First-principles data

In2AuSb (Amm2); r2SCAN; D(E) averaged from about 0.2 eV below to about 0.2 eV above E_F: 0.340 states/eV per atom; mean carrier speed at the Fermi energy: 8.847 10⁵ m/s
NbNiSi3 (Cmmm), -0.8% uniaxial strain along [001]; HSE06; calculated VBM–CBM gap: 0.00 eV
V2Os (P-3m1); MACE-MPA-0 (machine-learned potential); enthalpy of formation: -0.27 eV/atom
PtCo4Pd (P3m1); OFR2; magnetization M: 1.28 μ_B/atom
CsMgF3 (Pm-3m), started as Pm-3m; AFQMC; compression modulus: 70 GPa
C4H6 (C2/m), -2.25% biaxial strain in the (001) plane; r2SCAN+D3(BJ) (remark: doubtful); hole eff. mass (directional harmonic avg.): 1.207 m0
Ag3NbS3Se (R3m); HSE06; CBM effective mass: 1.24 m0
TbPdAl5 (P4/mmm); HSE06; magnetization M: 0.86 μ_B/atom
Pt3Pd2In (Fddd); r2SCAN; unit-cell parameter a: 5.687 Å; cell length b: 7.894 Å; cell parameter along the c axis: 16.90 Å; mass density: 15.99 g/cc; average nearest-neighbour interatomic distance: 2.775 Å; minimum first-shell distance around Pt: 2.759 Å
Rb2SeI6 (Fm-3m); PBEsol; G_VRH: 5.99 GPa; aggregate Young's modulus Y (VRH): 15.66 GPa; elastic constant C11: 18.46 GPa; elastic constant C12: 11.08 GPa; elastic constant C44: 8.29 GPa
CGe13Si2 (P3m1), +1% biaxial strain in the (0001) plane; r2SCAN; unit-cell parameter a: 3.939 Å; cell parameter along the c axis: 25.57 Å; mass density: 4.894 g/cc; average nearest-neighbour interatomic distance: 2.366 Å; minimum first-shell distance around C: 2.012 Å; largest C–ligand distance in the first coordination shell: 2.012 Å
L12 VPd3, +1.5% uniaxial strain along [001]; PET-OMat-S (machine-learned potential); energy relative to the unstrained structure: 1.524 meV/atom; uniaxial stress (tension positive): 2.222 GPa
Cr2MoZn12 (I4/m); PBEsol; D(E) averaged from about 0.4 eV below to about 0.4 eV above E_F: 0.502 states/eV per atom; spin polarization near the Fermi level: -12.01 %; largest on-site spin moment: 3.161 μ_B
HgScAlSe2Te2 (C2); evGW@r2SCAN; calculated VBM–CBM gap: 2.19 eV
AgIn2AsS2 (I-4m2); mBEEF; CBM effective mass: 0.07 m0
Ba2EuSb2 (P-3m1); r2SCAN; G_VRH: 11.40 GPa; aggregate Young's modulus Y (VRH): 30.09 GPa; elastic constant C11: 43.61 GPa; elastic constant C12: 25.38 GPa; elastic constant C13: 17.80 GPa; elastic constant C33: 41.96 GPa
chalcopyrite CuAlSe2, -1.5% biaxial strain in the (100) plane; r2SCAN; hole eff. mass (directional harmonic avg.): 0.490 m0; energy relative to the unstrained structure: 2.851 meV/atom; ⟨σ_∥⟩ (tension positive): -1.389 GPa
Ni4Au3 (I4/mmm); r2SCAN (remark: doubtful; without LO-TO splitting); highest phonon wavenumber at q = 0 (without LO–TO splitting): 256 1/cm
AuCuBi2O2S2 (P-4m2); r2SCAN+D3(BJ); enthalpy of formation: -0.70 eV/atom
NaCl-type CoN; LDA; D(E) averaged from about 0.2 eV below to about 0.2 eV above E_F: 1.554 states/eV per atom; mean carrier speed at the Fermi energy: 1.949 10⁵ m/s; spin polarization near the Fermi level: -33.02 %; largest on-site spin moment: 0.199 μ_B
CaVS3 (Pnma); HSE06; enthalpy of formation: -1.42 eV/atom
Mg3Ru2In2 (R-3m); PBEsol; lowest zone-center optical phonon frequency (negative if imaginary): 82.93 1/cm
Ga2SiSe (Aem2); PBEsol; polycrystalline transverse sound velocity: 2.718 km s⁻¹; elastic Debye temperature θ_D: 315.3 K
PuGe2 (C2/c), +1.5% uniaxial strain along [001]; PBEsol (remark: doubtful: the cells may differ in a second way, such as a distortion that only some of them made, so their differences needn't come from the stated change); unit-cell parameter a: 5.589 Å; cell length b: 5.583 Å; mass density: 10.51 g/cc; average nearest-neighbour interatomic distance: 2.627 Å; minimum first-shell distance around Ge: 2.430 Å; largest Ge–ligand distance in the first coordination shell: 2.530 Å [experiment: unstrained PuGe2 (I41/amd): density 10.6 g/cm³ (theoretical)]